crystal & space group & system & theory & result \\
\hline
Pt6SiGe3 & C2/m, No. 12 & +0.8% uniaxial strain parallel to [100] & DFT (r2SCAN) & longest Ge–X distance (X = first-shell neighbor) 2.619 angstrom; mean lateral strain ε_lat -0.310 % \\
SnLi2GeSe3S & Cm, No. 8 & biaxial ε∥ = +0.8%, (100) plane & DFT (r2SCAN) & longest Ge–X distance (X = first-shell neighbor) 2.377 angstrom; strain perpendicular to the (100) plane -0.765 % \\
ZrGeO4 & Cmmm, No. 65 & biaxial ε∥ = -0.8%, (010) plane & hybrid DFT (HSE06) & longest Ge–X distance (X = first-shell neighbor) 1.947 angstrom; strain perpendicular to the (010) plane 0.170 % \\
AuGeAs2 & C2/m, No. 12 & pressure: 20 GPa & DFT (r2SCAN) & longest Ge–X distance (X = first-shell neighbor) 2.591 angstrom; (V − V0)/V0 -16.53 % \\
V5Ge & Cmmm & - & DFT (r2SCAN) & longest Ge–X distance (X = first-shell neighbor) 3.141 angstrom \\
GeTe2 & Fdd2, No. 43 & biaxial ε∥ = +3%, (001) plane & DFT (r2SCAN) & longest Ge–X distance (X = first-shell neighbor) 2.626 angstrom; strain perpendicular to the (001) plane -2.447 % \\
RuGe2 & C2/m, No. 12 & +0.5% uniaxial strain parallel to [100] & DFT (r2SCAN) & longest Ge–X distance (X = first-shell neighbor) 3.342 angstrom; mean lateral strain ε_lat -0.124 % \\
TiGeSi2O8 & Immm, No. 71 & biaxial ε∥ = +1.6%, (001) plane & DFT (r2SCAN) & longest Ge–X distance (X = first-shell neighbor) 1.944 angstrom; strain perpendicular to the (001) plane -0.362 % \\